DFT results

MoO2Cl2 on a (2×1)-O overlayer at threefold hollows on W(110), θ_O = 1/2 ML, adsorbed as the whole molecule, 0.88 per square nanometre / vdW-DF2 (remark: partly dissociated, with a bond stretched by over 18%; at best metastable, as a reacted form is lower in r2SCAN+rVV10) / minimum O-W distance between adsorbate O and surface W 2.11 angstrom